DFT-r2SCAN run on Al at the Σ11 (332)[1-10] symmetric tilt grain boundary in fcc Cu, one solute atom per 1.20 nm² (remark: not checked against measurements) finished: surface segregation energy from a substitutional site in bulk Cu, solute left at its as-cleaved site (negative if bound) = -0.16 eV